Computed values

CsHPtF₆ (space group C2), neutral F vacancy (VF) (site 3 of 3), 36-atom cell, from the pure elements / r2SCAN+rVV10 (remark: doubtful: it includes the strain energy of another functional's geometry) / energy of formation: 2.67 eV
Zr2PtGe2 (space group P4/mbm), neutral Pt vacancy, 30-atom cell, from the pure elements / vdW-DF2 (remark: doubtful: it includes the strain energy of another functional's geometry) / energy of formation: 1.25 eV
Pt₁₁In₅ (space group P2/m), neutral Pt vacancy (VPt) (site 6 of 7), 32-atom cell, Pt-rich / GAM (remark: doubtful: it includes the strain energy of another functional's geometry) / energy of formation: 1.65 eV
ordered Cd₀.₅Zn₀.₅S₀.₅Se₀.₅ (space group R3m), neutral Zn vacancy (VZn) (site 2 of 4), 48-atom cell, from the pure elements / SOGGA (remark: doubtful: it includes the strain energy of another functional's geometry) / energy of formation: 3.65 eV
HfPt₆Ag (space group P4/mmm), neutral Ag-on-Pt antisite (AgPt) (next to 2 Ag, 2 Hf and 8 Pt), 32-atom cell, from the pure elements / AM05 (remark: doubtful: it includes the strain energy of another functional's geometry) / energy of formation: 0.50 eV
CaGe2P2 (space group R-3m), neutral Ge interstitial, 35-atom cell, from the pure elements / MACE-MPA-0 (machine-learned potential) (remark: doubtful: it includes the strain energy of another functional's geometry) / energy of formation: 2.41 eV
NbCuIn2 (space group P4/mmm), neutral Cu-on-In antisite, 32-atom cell, from the pure elements / HSE06 (remark: doubtful: it includes the strain energy of another functional's geometry) / energy of formation: 0.32 eV
Mg₂Rh₅CoB₂ (space group P4/mbm), neutral B-on-Rh antisite (BRh) (14-fold site), 40-atom cell, from the pure elements / HSE06 (remark: doubtful: it includes the strain energy of another functional's geometry) / energy of formation: 3.04 eV